Calculated properties

When tetragonal Al4Co5Ti(101) (P4/mmm, #123) (5.6 Å thick) is calculated with DFT-PBEsol, the mean distance to the nearest neighbour is 2.376 Å, the distance between the film's outermost nuclei is 5.114 Å and the shortest distance between two atoms is 2.309 Å.

We ran hybrid DFT (HSE06) on a Zr substitutional on Ca in trigonal Al2CaLaSi2 (P-3m1, #164) (substituted fraction x = 1/4) and found that its substitution energy is -0.07 eV.

We ran DFT-PBEsol on triclinic Ag9Bi2Y (P-1, #2) and found that its density of states within about 0.4 eV of the Fermi level is 0.446 states/eV per atom.

When a neutral Te vacancy defect (site 1 of 6) in monoclinic Mo3S2Te6W (Cm, #8) (24 atoms per supercell, pure elements as reference) is calculated with hybrid DFT (HSE06) (remark: doubtful: it includes the strain energy of another functional's geometry), the formation energy is 2.58 eV.

When an Ir substitutional on Ni in tetragonal CuNiPd6 (P4/mmm, #123) (substituted fraction x = 1/4) is calculated with DFT-PBEsol, the density of states within about 0.4 eV of the Fermi level is 1.385 states/eV per atom, the spin polarisation near the Fermi level is -19.81 %, the net spin moment of the cell is 6.307 μB and the largest spin moment on one atom is 0.885 μB.

We ran hybrid DFT (HSE06) on a Ga substitutional on Sn in zinc-blende SiSn (substituted fraction x = 1/16) (remark: doubtful: it includes the strain energy of another functional's geometry) and found that its substitution energy is 0.30 eV.

We ran HISS on the (11-20) surface of Ti2InN (R3m) (7.6 Å film) and found that its work function is 3.42 eV.

When an I substitutional on Br in tetragonal Br2Cl4Cs2S (I4/mmm, #139) (substituted fraction x = 1/8) is calculated with r2SCANh, the calculated widest gap near the Fermi level is 2.379 eV and the calculated gap between filled and empty levels is 2.379 eV.

When a sheet of Ga2Se5 (C2/m) (2 layers) is calculated with r2SCAN+D3(BJ), the electron affinity is 3.93 eV.

When a (110)-oriented slab of AgBSe2 (roughly 8 angstroms thick, using the ordered phase's crystallographic axes, outermost selenium atoms replaced by tellurium) is calculated with DFT (r2SCAN), the electron affinity is 3.79 eV.

When a Sn substitutional on Sb in rhombohedral As2BiSb (R3m, #160) (substituted fraction x = 1/7) is calculated with r2SCAN+D3(BJ), the lattice constant a is 4.002 Å, the lattice constant c is 24.05 Å, the mean distance from the doped site to its 3 nearest neighbours is 2.749 Å and the change in volume per atom is -0.980 %.

When monoclinic Nb8TaTi2(001) (C2/m, #12) (12.3 Å thick) is calculated with DFT-PBEsol, the work function is 3.77 eV.

When an In substitutional on Ag in monoclinic Ag2Au3Sn2 (C2/m, #12) (substituted fraction x = 1/8) is calculated with hybrid DFT (HSE06) (remark: doubtful: it includes the strain energy of another functional's geometry), the substitution energy is -0.24 eV.

When an Ag substitutional on Ca (4-fold site) in monoclinic Ca2LaO6Ta (Pc, #7) (substituted fraction x = 1/8) is calculated with DFT (r2SCAN), the net spin moment of the cell is 1 μB and the largest spin moment on one atom is 0.386 μB.

When orthorhombic CNSiTi4 (Cmc21, #36) is calculated with hybrid DFT (HSE06), the calculated band gap is 0.00 eV.

We ran GAM on a neutral Zr vacancy defect (site 3 of 3) in trigonal SeTe7TiZr3 (P3m1, #156) (36 atoms per supercell, pure elements as reference) (remark: doubtful: it includes the strain energy of another functional's geometry) and found that its formation energy is 3.07 eV.

When tetragonal CaO2Sr(110) (P4/mmm, #123) (12.4 Å thick) is calculated with PET-MAD-S 1.6 (machine-learned potential), the surface energy is 0.61 J/m².

We ran hybrid DFT (HSE06) on a Li substitutional on Cu in orthorhombic AgCuIn4 (Fmmm, #69) (substituted fraction x = 1/4) and found that its density of states within about 0.4 eV of the Fermi level is 0.315 states/eV per atom.

When an In substitutional on vanadium (6-fold site) in tetragonal B2V3 (P4/mbm, #127) (substituted fraction x = 1/18) is calculated with rVV10 (remark: doubtful: it includes the strain energy of another functional's geometry), the substitution energy is 5.16 eV.

When an In substitutional on Fe in cubic perovskite strontium ferrate(IV) (substituted fraction x = 1/7) is calculated with DFT (LDA), the density of states within about 0.4 eV of the Fermi level is 0.237 states/eV per atom, the spin polarisation near the Fermi level is -29.19 %, the net spin moment of the cell is 20.76 μB and the largest spin moment on one atom is 2.705 μB.

When tetragonal AlZn3Zr4(110) (P4/mmm, #123) (10.8 Å thick) is calculated with hybrid DFT (HSE06), the work function is 3.92 eV.

When Co substituting for Ni in Ba3CaNi (R-3m) (1 in 7) is calculated with hybrid DFT (HSE06), the density of states within about 0.4 eV of the Fermi level is 0.684 states/eV per atom.

When hexagonal Ag3Au2La3(10-10) (P-62m, #189) (6.4 Å thick) is calculated with PET-MAD-S 1.6 (machine-learned potential), the surface energy is 1.14 J/m².

When a Bi substitutional on Mo in wolframite-type nickel molybdate (substituted fraction x = 1/8) is calculated with DFT (r2SCAN) (remark: not the ground state), the net spin moment of the cell is 15 μB and the largest spin moment on one atom is 1.635 μB.

When P substituting for Si in Ge2Si (P31m) (1 in 12) is calculated with DFT (r2SCAN), the lattice constant a is 6.834 Å, the lattice constant c is 6.467 Å, the mean distance from the doped site to its 4 nearest neighbours is 2.398 Å and the change in volume per atom is 0.068 %.

We ran r2SCAN+rVV10 on an Au substitutional on Rh (site 1 of 2) in cubic Al16Rh7Ti6 (Fm-3m, #225) (substituted fraction x = 1/7) and found that its density of states within about 0.4 eV of the Fermi level is 0.396 states/eV per atom.

When tetragonal CoFe2Pd3(110) (P4/mmm, #123) (3.7 Å thick) is calculated with BLYP+SOC, the density of states within about 0.2 eV of the Fermi level is 1.201 states/eV per atom, the largest spin moment on one atom is 3.064 μB and the largest orbital moment on one atom, in size is 0.150 μB.

When In4BiSb3 (P-43m) is calculated with DFT-PBEsol, the volume is 35.5 Å³ per atom.

We ran DFT-PBEsol on monoclinic BeMg2S2Se (Cm, #8) (remark: doubtful) and found that its mean electron effective mass is 0.42 electron masses.

When tetragonal Ir2TaTi(110) (P4/mmm, #123) (4.1 Å thick) is calculated with hybrid DFT (HSE06) (remark: doubtful: it includes the strain energy of another functional's geometry), the surface energy is 2.83 J/m².

When monoclinic Cd2K2STe2 (C2/m, #12) is calculated with DFT-PBEsol, the calculated band gap is 1.51 eV.

When monoclinic Au11CuSi2 (Cm, #8) (distant dopant pair) is calculated with DFT-PBEsol, the density of states within about 0.4 eV of the Fermi level is 0.314 states/eV per atom and the interaction energy of the pair (negative for attraction) is 0.088 eV.